PBE+D2 predicts that alpha-GeSe (Pnma) (remark: doubtful: it includes the strain energy of another functional's geometry) has an E_f of -0.25 eV/atom. As measured, it has a formation enthalpy of -50.3 kJ/mol (298.15 K, fluorine combustion calorimetry).
GGA-PBE gives VPb2ScO6 (P4/mmm, tetragonal) an E_f of -2.03 eV/atom.
GGA-PBE gives CuIr2 (I4/mcm, tetragonal) an E_f of 0.41 eV/atom.
PET-OMat-S (machine-learned potential) gives AlGa5P6 (Pm, monoclinic) an E_f of -0.46 eV/atom.
GGA-PBEsol predicts that SrPdZnGe2 (I-4m2) has an E_f of -0.64 eV/atom.
MACE-MPA-0 (machine-learned potential) predicts that La2Si3N4O3 (P-421m, tetragonal) has an E_f of -2.21 eV/atom.
PBE+D3 predicts that Sn4CuAu3 (P2/m, monoclinic) (remark: doubtful: it includes the strain energy of another functional's geometry) has an E_f of -0.11 eV/atom.
PET-OMAD-S (machine-learned potential) predicts that Sn2Ga3Cu3 (P4mm, tetragonal) has an E_f of 0.07 eV/atom.
SevenNet-0 (machine-learned potential) gives GaInSc2S6 (R3, rhombohedral) an E_f of -1.18 eV/atom.
GGA-PBEsol gives AuAg2NiIn (R3m) an E_f of 0.09 eV/atom.
GGA-PBEsol gives PbSiP2 (P3m1) an E_f of 0.05 eV/atom.
BLYP predicts that Ag2MgSiS4 (I-4, tetragonal) has an E_f of -0.79 eV/atom.